{"formula": "ordered Hf0.5Zr1.5C", "sg": "P-3m1", "case": "dilute B impurity", "xc": "DFT-r2SCAN", "heat of solution of boron on the carbon sublattice [eV]": -1.26, "ΔH_sol(B on C site) at saturation [eV]": 0.33, "relaxation volume of B on the C site [Å3]": 2.8}
{"formula": "Hf4AlC2", "sg": "Cmcm", "case": "dilute B impurity", "xc": "DFT-r2SCAN", "heat of solution of boron on the carbon sublattice [eV]": -1.04, "ΔH_sol(B on C site) at saturation [eV]": 0.47, "relaxation volume of B on the C site [Å3]": 3.9}
{"formula": "Nb10C7", "sg": "C2/m", "case": "dilute B impurity", "xc": "DFT-r2SCAN", "heat of solution of boron on the carbon sublattice [eV]": -0.88, "ΔH_sol(B on C site) at saturation [eV]": 0.54, "relaxation volume of B on the C site [Å3]": 2.1}
{"formula": "TaNb2C3", "sg": "C2/m", "case": "dilute B impurity", "xc": "DFT-r2SCAN", "heat of solution of boron on the carbon sublattice [eV]": 0.01, "ΔH_sol(B on C site) at saturation [eV]": 0.60, "relaxation volume of B on the C site [Å3]": 1.8}